Calculated properties

| formula | space group | theory | result |
|---|---|---|---|
| B4MgMo | Cmcm, #63 | DFT-r2SCAN | bulk modulus 236 GPa |
| Ba2CaSnTe4 | R-3m | DFT-r2SCAN | volume per atom 38.2 Å^3/atom |
| GaN2Ti4 | Cmcm, #63 | DFT-r2SCAN | bulk modulus 195 GPa |
| Mg2VO4 | I41/amd | r2SCAN+U | calculated VBM–CBM gap 0.70 eV |